First-principles data

According to DFT-r2SCAN, WTaSi₂ (P-6m2) has a density of states within about 0.2 eV of the Fermi level of 0.482 states/eV per atom, a mean Fermi velocity of 4.868 10⁵ m/s, a Drude plasma energy (mean over directions) of 5.055 eV, a Drude plasma energy (in the basal plane) of 5.211 eV, a Drude plasma energy (along c) of 4.727 eV and a resistivity times mean free path, ρλ (mean over directions) of 11.70 10⁻¹⁶ Ω m².
According to AM05, pyrite-type zinc dioxide has a calculated smallest direct gap of 2.265 eV.
According to BEEF-vdW, Y₂In₂Se₃S₃ (Cm) has a mean electron effective mass of 0.21 m_e.
At the DFT-HSE06 level, Al₅N₂P₂Sb (R3m) (uniaxial [11-20] strain of +1.5%) (remark: doubtful) shows a density of states within about 0.2 eV of the Fermi level of 0.137 states/eV per atom.